Calculated properties

monoclinic C<sub>24</sub>H<sub>20</sub>O<sub>4</sub> [No. 14] (P = 2 GPa) was studied in optB88-vdW, where its calculated direct band gap equals 0.269 eV.
Within PET-OMat-S+D3(BJ) (machine-learned potential), tetragonal SnCu<sub>2</sub>MgTe<sub>4</sub> [No. 121] is found to have a G<sub>VRH</sub> of 16.36 GPa, a Hill-averaged Young's modulus of 44.20 GPa, a stiffness matrix element C11 of 60.99 GPa, a stiffness matrix element C12 of 43.35 GPa, a stiffness matrix element C13 of 43.10 GPa and a stiffness matrix element C33 of 63.80 GPa.
rhombohedral Sn<sub>3</sub>CuAu<sub>3</sub> [No. 148] was studied in PET-OMat-S (machine-learned potential), where its volume per atom equals 23 Å^3/atom.
Within r2SCAN, rhombohedral GaB<sub>4</sub>P<sub>5</sub> [No. 160] ((0001) biaxial strain, ε = -0.5%) is found to have a cell parameter a of 3.302 Å, a lattice parameter c of 41.45 Å, a theoretical density of 3.408 g/cm3, a mean nearest-neighbor separation of 1.992 Å, a minimum first-shell coordination distance d<sub>min</sub> of P of 1.957 Å and a maximum first-shell bond length around phosphorus of 2.010 Å.